First-principles data

According to PBEsol ΔSCF on HSE06 geometries, an Al atom (bonded to 4 O at 1.72 to 1.77 Å; 2.0 Å from the defect's centre; 1.1 Å into the amorphous Al2O3 from the interface) at an O vacancy (charge +2; 0.5 Å into the amorphous Al2O3 from the interface) in a stack of amorphous ZrO2 on amorphous Al2O3 (remark: atoms' shifts narrowly missed their lab check; one small model of the interface; includes a wider rearrangement of the stack; the frozen core made Al's shifts 12% off in test molecules) has a core-level Al 2p binding-energy shift (relative to the mean line inside the amorphous Al2O3 without the defect) of -0.04 eV, an initial-state part of the Al 2p shift (relative to the mean line inside the amorphous Al2O3 without the defect) of 0.22 eV and a final-state (screening) part of the Al 2p shift (relative to the mean line inside the amorphous Al2O3 without the defect) of -0.26 eV.